Simulation summary

Q: What does DFT-HSE06 give for missing O atom with Se added, near the boundary of amorphous Al₂O₃ on amorphous InGaZnO₄ (depth in a-Al₂O₃ = 0.6 Å, relative to interface 1) (remark: one site in one model; a lower structure may be missing; the passivant doesn't stay bonded at the defect; includes a wider rearrangement of the stack; its depth differs with its charge; not checked against measurements)?
A: The binding energy (positive if bound) relative to a free Se atom (Fermi level at the VBM of amorphous InGaZnO4) is 3.30 eV and the binding energy (positive if bound) relative to a free Se atom (Fermi level at mid-gap of amorphous InGaZnO4) is 0.68 eV.